Calculations on Rb3BrI2 (P4/mmm, tetragonal) with HSE06@PBE yield a calculated min. direct gap of 4.609 eV.
With HSE06@PBE, we obtain for InGa2P3 (I-4m2, tetragonal) (+2.25% biaxial strain in the (110) plane) a calculated min. direct gap of 1.759 eV.
With HSEsol, we obtain for AgYOS (Pmm2, orthorhombic) a calculated min. direct gap of 2.070 eV.
Calculations on Sr2AlBiO6 (Fm-3m) with revTPSS yield a calculated min. direct gap of 0.218 eV.
Experiment gives unstrained AlN (adamantine, P63mc) a band gap of 6.2 eV (300 K). Calculations on AlN (+1.6% biaxial strain in the (10-10) plane, other dimensions held) with HSEsol yield a calculated min. direct gap of 5.540 eV.
With PBEsol, we obtain for LaYAl2O6 (P4/mmm, tetragonal) a calculated min. direct gap of 3.456 eV.
With HSE06@PBE, we obtain for ordered Mg0.375Zn0.625Te (Pmm2, orthorhombic) (Pmm2 order with 54% unlike pairs) a calculated min. direct gap of 2.271 eV.
Calculations on ZrPtGe (F-43m, cubic) with GW (G0W0@PBE) yield a calculated min. direct gap of 2.434 eV.
Calculations on BaAg2S2 (P-3m1, trigonal) with PBE0 yield a calculated min. direct gap of 2.732 eV.
When AlSb (F-43m) at ambient pressure is measured, the smallest direct gap is 2.21 eV (298 K). With GW (G0W0@PBE), we obtain for AlSb (at 3 GPa) a calculated min. direct gap of 2.643 eV.
With LDA, we obtain for HfNF (F-43m) (-3.6% uniaxial strain along [111]) a calculated min. direct gap of 4.171 eV.
Calculations on Sn2ZrTiO6 (R3m) with rSCAN yield a calculated min. direct gap of 2.443 eV.